When CoCp2 adsorbed on Ir(111), with a quarter layer of O in fcc hollows (2×2) (coverage 0.98 per nm², intact) is calculated with r2SCAN+rVV10, the shortest C-Ir bond length between adsorbate and surface is 2.65 Å, the largest Δd(Co-C) on adsorption is -0.095 Å and the largest change in C–C bond distance upon adsorption is 0.024 Å.